Computed values

We ran ωB97M-V/SMD//B3LYP-D4 on the aqueous-phase reaction of H$_3$PO$_4$, aided by H$_3$O⁺, with the silicon nitride model compound Si(NH$_2$)(OH)$_2$-N(SiH$_3$)$_2$ to break the Si–N bond (reactants plus 3 explicit H2O, preformed etchant complex conc. 1 M, associative mechanism) (remark: this method missed its lab check) and found that its electronic energy ΔE of the product complex referenced to the free reactants is -109.1 kJ mol⁻¹. When HF-induced scission of the Ge–O linkage of GeH$_3$-OH in the aqueous phase (3 additional explicit H₂O, etchant at 1 mol L⁻¹, associative reaction path) is calculated with ωB97M-V/SMD//B3LYP-D4 (remark: this method missed its lab check), the electronic energy ΔE of the product complex referenced to the free reactants is -37.2 kJ mol⁻¹. We ran ωB97M-V/SMD//B3LYP-D4 on bond-breaking attack by aqueous H$_2$O$_2$, whose O–O bond stays intact, on the Sn–O bond of the Sn-silicate model cluster Sn(OH)$_3$–OSi(OH)$_3$ (3 additional explicit waters, etchant concentration 1 mol/L, via initial coordination of the entering group to the metal) (remark: this method missed its lab check; includes the metal's uptake of water; the metal may hold too few waters; forms with a further bridge, which can be much lower, were left out) and found that its electronic energy ΔE of the product complex referenced to the free reactants is -95.3 kJ mol⁻¹. When the aqueous reaction of H$_3$PO$_4$ with Si(NH$_2$)$_2$F–NHSiH$_3$ (a molecular model of silicon nitride) to cleave the Si–N linkage (6 additional explicit H₂O, etchant at 1 mol L⁻¹, associative reaction path) is calculated with ωB97M-V/SMD//B3LYP-D4 (remark: this method missed its lab check), the electronic energy ΔE of the product complex referenced to the free reactants is -171.3 kJ mol⁻¹. When the aqueous cleavage of the Si-N bond of the silicon oxynitride cluster model Si(OSiH$_3$)$_2$(NH$_2$)-NHSiH$_3$ by F⁻ with NH$_4$⁺ (reactants plus 3 explicit H2O, preformed etchant complex conc. 1 M, associative mechanism) is calculated with ωB97M-V/SMD//B3LYP-D4 (remark: this method missed its lab check), the electronic energy ΔE of the product complex referenced to the free reactants is -101.7 kJ mol⁻¹. When Si–O bond cleavage in Si(OSiH$_3$)(OH)$_2$-OSiH$_3$ (a cluster model of SiO$_2$) by HF$_2$⁻ in aqueous solution (6 additional explicit H₂O, etchant at 1 mol L⁻¹, associative reaction path) is calculated with ωB97M-V/SMD//B3LYP-D4 (remark: this method missed its lab check), the electronic energy ΔE of the product complex referenced to the free reactants is -44.2 kJ mol⁻¹. We ran ωB97M-V/SMD//B3LYP-D4 on Ge–Si bond cleavage in Ge(SiH$_3$)(OH)$_2$-SiH$_3$ (a cluster model of SiGe) by OH⁻ in aqueous solution (no extra explicit H2O, [etchant] = 1 M, associative mechanism) (remark: this method missed its lab check; with so few waters the separated reactants lie too high, so the etchant seems too reactive) and found that its electronic energy ΔE of the product complex referenced to the free reactants is -77.1 kJ mol⁻¹. We ran ωB97M-V/SMD//B3LYP-D4 on the aqueous cleavage of the Zn-O bond of Zn(OH)(H2O)2-OGa(OH)2(H2O) (a cluster model of an oxide of In, Ga, Zn or Sn, such as IGZO or ITO) by H2O2 (keeping its O-O bond) (3 additional explicit waters, etchant concentration 1 mol/L, via initial coordination of the entering group to the metal) (remark: this method missed its lab check; includes the metal's uptake of water; the metal may hold too few waters; forms with a further bridge, which can be much lower, were left out) and found that its electronic energy ΔE of the product complex referenced to the free reactants is -61.2 kJ mol⁻¹. When the aqueous oxidation of the Si-Ge bond of SiF3-Ge(SiH3)3 (a cluster model of SiGe) by peracetic acid (3 further explicit waters, etchant at 1 mol/L, multistep oxidation) is calculated with ωB97M-V/SMD//B3LYP-D4 (remark: this method missed its lab check), the electronic energy ΔE of the product complex referenced to the free reactants is -504.3 kJ mol⁻¹. We ran ωB97M-V/SMD//B3LYP-D4 on the combined attack of HF and H$_3$O⁺ on a Si(OH)$_3$-OSi(OSiH$_3$)$_3$ cluster representing SiO$_2$ with Si–O bond rupture in aqueous medium (reactants plus 3 explicit H2O, preformed etchant complex conc. 1 M, associative mechanism) (remark: this method missed its lab check) and found that its electronic energy ΔE of the product complex referenced to the free reactants is -52.1 kJ mol⁻¹. We ran ωB97M-V/SMD//B3LYP-D4 on H$_3$PO$_4$-induced scission of the Si–O linkage of Si(OH)$_3$-OH in the aqueous phase (1 further explicit water, etchant at 1 mol/L, associative path) (remark: this method missed its lab check) and found that its electronic energy ΔE of the product complex referenced to the free reactants is -56.6 kJ mol⁻¹. When the aqueous cleavage of the Si-O bond of Si(C$_6$H$_5$)(OH)$_2$-OSiH$_3$ (a cluster model of a low-k film or a silane's monolayer) by HF (3 additional explicit H₂O, etchant at 1 mol L⁻¹, associative reaction path) is calculated with ωB97M-V/SMD//B3LYP-D4 (remark: this method missed its lab check), the electronic energy ΔE of the product complex referenced to the free reactants is -54.2 kJ mol⁻¹. When HO$_2$⁻-induced Si–O scission in Si(OSiH$_3$)$_2$(OH)-OH (a cluster mimicking SiO$_2$) in aqueous medium via a pathway that preserves the reagent's O–O bond (3 additional explicit H₂O, etchant at 1 mol L⁻¹, associative reaction path) is calculated with ωB97M-V/SMD//B3LYP-D4 (remark: this method missed its lab check), the electronic energy ΔE of the product complex referenced to the free reactants is -63.7 kJ mol⁻¹. When the aqueous etch step in which the Si-O bond of the Zr-silicate cluster SiF$_3$-OZr(OH)$_3$ is acid-hydrolyzed with H$_3$O⁺ (3 additional explicit H₂O, etchant at 1 mol L⁻¹, associative reaction path) is calculated with ωB97M-V/SMD//B3LYP-D4 (remark: this method missed its lab check; includes the metal's uptake of water; the metal may hold too few waters; forms with a further bridge, which can be much lower, were left out), the electronic energy ΔE of the product complex referenced to the free reactants is -123.7 kJ mol⁻¹.